Calculated properties

Task: estimate the GW (G0W0 from HSE06) result for In2BiSbS6 (space group Pmn2_1).
Answer: calculated band gap 2.6 eV